Calculated properties

- K2Ag(CN)2 (P-1): DFT-r2SCAN formation energy -0.1 eV per atom
- tetragonal KNa2BrF2 (P4/mmm): DFT-r2SCAN formation energy -2.6 eV per atom
- monoclinic Co2O3 (Cm): r²SCAN+U formation energy -1.0 eV per atom
- monoclinic TlFe(PO4)2 (C2/m): r²SCAN+U formation energy -2.0 eV per atom
- tetragonal Ta3WMo2N2 (P4mm): DFT-PBE formation energy -0.6 eV per atom
- cubic LuFe4Sn (F-43m): DFT-r2SCAN formation energy -0.1 eV per atom
- monoclinic AsSeI (C2/m): DFT-r2SCAN formation energy -0.2 eV per atom
- rhombohedral ScFeRu3Si3 (R-3m): DFT-r2SCAN formation energy -0.6 eV per atom
- YNiAl2 (Cmcm): DFT-PBE formation energy -0.7 eV per atom
- orthorhombic Tl2Hg3Se4 (Pnma): r²SCAN+rVV10 formation energy -0.3 eV per atom
- cubic MnCuAl2 (Fm-3m), spin-paired calculation: DFT-r2SCAN formation energy 0.0 eV per atom
- YFe5 (P6/mmm): DFT-PBE formation energy -0.1 eV per atom